nickel vanadium oxide Ni5V2O8 (Immm)
functional: r2SCAN+U
maximum local magnetic moment: 1.72 μ_B
saturation magnetic polarisation Js: 0.48 T
energy advantage of parallel spin alignment over the best alternative arrangement: -64 meV per magnetic atom

lithium molybdenum telluride Li2Mo3Te4 (P-1)
functional: HSE06
theoretical E_gap: 1.33 eV

NaBaLaWO6 (Pc), ion: O, by: vacancy, directions: 1
functional: HSE06 (on a learned potential's structures, which DFT didn't relax again where its forces were small, with any size correction from that potential's own relaxations, and in HSE06's lattice)
Em(V_O) along the lowest-barrier path (HSE06): 1.28 eV

TiGe2O6 (P-31m)
functional: HSE06
heat of formation: -2.12 eV atom⁻¹

ZnBeSiO4 (R3)
functional: DD-r2SCANH with spin-orbit coupling
Eg^dir − Eg (DD-r2SCANH): 0.02 eV

potassium titanium oxide K2Ti4O9 (P-3c1)
functional: r²SCAN
net spin moment: 0.00 μB/atom

silver zinc platinum oxide Ag4Zn4Pt3O12 (R3m)
functional: HSE06
theoretical E_gap: 2.08 eV

BeSiN2 (Pca21)
functional: r²SCAN
mass per unit volume: 3.25 g/cm3
decomposition energy (negative if stable): -142 meV per atom
E_coh: 5.91 eV atom⁻¹
measured: BeSiN2 (wurtzite, P63mc): density 3.24 g/cm³ (calculated from lattice parameters, X-ray)

tantalum niobium rhenium selenide Ta4NbRe2Se2 (I4/mmm)
functional: rev-vdW-DF2
theoretical E_gap: 0.00 eV

vanadium arsenide VAs (I41md)
functional: r2SCAN+rVV10
remark: the magnetic order is undecided
net spin moment: 0.00 μB/atom

Ca2O(O2) (P2/c), (012) face
functional: r2SCAN+rVV10
surface energy γ: 0.90 J m⁻²

HgCdTeS(11-20) surface (R3m)
functional: r²SCAN
remark: on (11−20), next to Cd and S
DFT-r2SCAN reaction barrier for H2 dissociation starting from the free molecule and clean surface: 0.97 eV
EFS(H2 dissociation, adjacent fragments, r²SCAN): 0.67 eV
r2SCAN transition-state energy for H2 dissociation: 0.97 eV